Calculated properties

When the reaction O-H* + O-Hf(NMe2)3* → (O)2Hf(NMe2)2* + HNMe2 (later ligand exchange; following O-H* + Hf(NMe2)4 → O-Hf(NMe2)3* + HNMe2; the grafted Hf is bonded to one O and two OH of the surface) on hydroxyl-covered (0001) face of hexagonal La2O3 with an areal density of 10.0 OH nm⁻² (periodic surface cell, 1.20 nm²) is calculated with rev-vdW-DF2//r2SCAN+rVV10 (remark: not checked against measurements), the reaction energy with products at infinite separation is 0.06 eV, the ΔE_rxn (adsorbed products, before desorption) is -0.53 eV and the E_des of the gaseous product is 0.59 eV.

We ran r2SCAN molecular dynamics on the recoil ejection of H from the surface of H/Si(111) with one H atop every surface Si atom (3.642 eV H recoil perpendicular to and away from the surface, outermost site, 1 H–Si surface bond, cell area 1.15 nm², 0 K, one run) and found that its potential energy gain after 2.16 fs is 1.15 eV, its potential energy gain after 5.06 fs is 2.53 eV, its potential energy gain after 9.53 fs is 3.14 eV and its potential energy gain after 14.91 fs is 3.36 eV.

When the gas-phase oxidative addition of H2O to Pt(CH3)2 to form PtH(CH3)2(OH) is calculated with transition-state theory with Eckart tunneling on CCSD(T)//ωB97X-D3(BJ) (remark: the same calculation in ωB97M-V missed its lab check on rates; may be far slower at low pressure; its basis overbinds saddles with such heavy atoms, so the barrier is probably too low), the common logarithm of the high-pressure limiting rate coefficient in cm³ molecule⁻¹ s⁻¹ at 100 °C is -23.0, the common logarithm of the high-pressure limiting rate coefficient in cm³ molecule⁻¹ s⁻¹ at 200 °C is -20.9, the common logarithm of the high-pressure limiting rate coefficient in cm³ molecule⁻¹ s⁻¹ at 300 °C is -19.4 and the common logarithm of the high-pressure limiting rate coefficient in cm³ molecule⁻¹ s⁻¹ at 400 °C is -18.4.

When an O atom (bonded to 1 In, 2 Ga and 1 Zn; 2.88 Å from the defect) at an O vacancy holding one H (charge +1; as H on metal; the missing O was bonded to 1 In, 2 Ga and 1 Zn; nearest metals Ga at 1.8 Å, Ga at 2.1 Å, In at 2.2 Å, Zn at 2.4 Å and Zn at 3.6 Å) in a-In–Ga–Zn–O with cation ratio In:Ga:Zn = 1:2:1 is calculated with r2SCAN meta-GGA (remark: not checked against measurements; a learned potential made the glass; without the cell's charged background, about 0.2 eV higher per unit of positive charge; with the core hole its sign may differ), the initial-state chemical shift of the O 1s binding energy from its mean in the defect-free film is 0.33 eV and the initial-state oxygen 1s core-electron binding energy minus that of the same atom without the defect is -0.09 eV.

We ran transition-state theory on optB88-vdW//r2SCAN+rVV10 on the reaction C6H5S* + H* → PhSH at a full inhibitor layer of benzenethiol (bound by PhSH + OH* → C6H5S* + H2O; 4.2 per nm²) on amorphous HfO2 film surface with an areal OH density of 6.7/nm² (simulation cell cross-section 1.19 nm²) (remark: r2SCAN+rVV10 missed its lab check on layers' densities and losses; one patch of a glass that a learned potential made; the loss may only thin the layer) and found that its log10 of the site-normalized net reaction rate in s⁻¹ at 150 °C, with competing channels neglected is 2.6, its log10 of the site-normalized net reaction rate in s⁻¹ at 250 °C, with competing channels neglected is 5.5, its log10 of the site-normalized net reaction rate in s⁻¹ at 350 °C, with competing channels neglected is 7.5 and its log10 of the site-normalized net reaction rate in s⁻¹ at 450 °C, with competing channels neglected is 8.9.

When a C atom (in C2H5; bonded to 2 H and C, and to 2 Ru of the surface; one of 2 alike) of reacted GaEt3 (split into C2H5Ga (on Al and Ru) and 2 × C2H5 (on Ru)) on bare RuAl (110) substrate (at a coverage of 1.00/nm²) is calculated with r2SCAN+rVV10 (remark: other products may be lower), the distance from C to its nearest bonded H neighbour is 1.10 Å, the longest C–H bond length is 1.16 Å, the length of the C–C bond is 1.50 Å, the shortest C–Ru bond length to the surface is 2.20 Å, the C-Ru bond length to surface (max) is 2.31 Å and the vertical distance above the highest heavy atom of the adsorbate-free surface is 1.8 Å.

We ran PBEsol (partly with r2SCAN force constants) + T-matrix and Boltzmann transport on the O_P defect in indium phosphide (q = -1, n_def = 1 × 10²⁰ cm⁻³, no scattering by free carriers) (remark: the same calculation in r2SCAN missed its lab check on dopants that give free carriers; the defect's scattering is probably a little low; from a small supercell, whose images affect the defect strongly) and found that its phonon thermal conductivity at 300 K with defect-induced force-constant changes but no mass difference is 24.5 W m⁻¹ K⁻¹.

When a surface Al atom (bonded to 9 Al, and to C of the adsorbate; 0.1 Å above the adsorbate-free surface's top heavy atom) beside intact adsorbed CO on pristine Al(111) (at a coverage of 0.91/nm²) is calculated with r2SCAN+rVV10, the shortest Al–Al bond is 2.83 Å, the longest Al–Al bond length is 2.89 Å and the Al–C bond length to the adsorbate is 2.01 Å.

We ran r2SCAN+rVV10 on a lone rhodium (Rh) atom on free-standing pristine graphene, lattice stretched 6% in both in-plane directions (where the atom settles on the sheet) (remark: this method missed its lab check) and found that its distance from the sheet's mid-plane is 1.69 Å.

When SrAg2Ge2 (I4/mmm) is calculated with HSE06 hybrid DFT (remark: not checked against measurements), the (ρ₀λ)_a, constant mean free path is 18.8 ×10⁻¹⁶ Ω m², the resistivity–mean free path product for transport along c, constant-λ approximation is 12.6 ×10⁻¹⁶ Ω m² and the direction-averaged ρ₀λ product (constant mean free path approximation) is 16.1 ×10⁻¹⁶ Ω m².

When an ordered monolayer of the carboxylic acid C5H10O2 (R-COOH → RCOO* + ½ H2, R = butyl) on pristine Co(0001) is calculated with BEEF-vdW on rev-vdW-DF2 geometries (remark: this kind of calculation missed its lab check), the molecular areal density of lowest energy per molecule (candidates 3.81, 4.76 and 5.44) is 4.76 molecules/nm².

When the surface dissociation step HfHNCl* + * → HfNCl* + H* on Hf/N-terminated HfN(100) is calculated with rev-vdW-DF2 (remark: this method puts whole depositions too far uphill; the program warned about an electronic state), the ΔE_rxn (species adsorbed separately) is 0.72 eV.

When gaseous BMeF (name: fluoro(methyl)boron) is calculated with ωB97X-D3(BJ), the B–C distance is 1.565 Å, the B–F distance is 1.318 Å and the angle C-B-F is 122 deg.

We ran HSE06+rVV10 on r2SCAN+rVV10 geometries on one rhenium atom on free-standing monolayer 1H-MoS2 with a vacancy of one molybdenum and all its six sulfur neighbours (remark: the same calculation in r2SCAN+rVV10 missed its lab check; includes a lasting relaxation of the sheet; the empty opening is metastable; a second code binds it more weakly) and found that its ETS (through-sheet penetration, free atom = 0) is -6.80 eV.

We ran LAK on r2SCAN geometries on an O atom (bonded to 2 In, 1 Ga and 1 Zn; 3.94 Å from the defect) at interstitial H (charge +1; as a hydroxyl; nearest metals Ga at 2.3 Å, Ga at 2.5 Å, Ga at 2.6 Å, In at 2.7 Å and In at 3.5 Å) in a-In–Ga–Zn–O with cation ratio In:Ga:Zn = 2:2:1 (remark: such values missed their lab check; a learned potential made the glass; includes a lasting rearrangement of the glass; the sign means little, as η is near 1) and found that its nuclear quadrupole coupling constant C_Q of ¹⁷O is 3.61 MHz.

We ran r2SCAN ΔSCF on r2SCAN+rVV10 geometries on an O atom (in H3O4Ru; bonded to Ru) of reacted RuO4 (split into ORu (on C and Si) and 3 × OH (with H from the slab, on Si)) on H-terminated 4H-SiC(0001) (one H per surface Si) (at a coverage of 1.02/nm²) (remark: its lab check passed, but had no case like this; other products may be lower) and found that its O 1s BE (vs. E_vac of the adsorbate-free surface, one-point calibration to experiment) is 534.19 eV.